First-principles data

## SnZr2Hf2Se10 in R-3m, #166
DFT (PBEsol) results
volume per atom: 22.9 Å³ per atom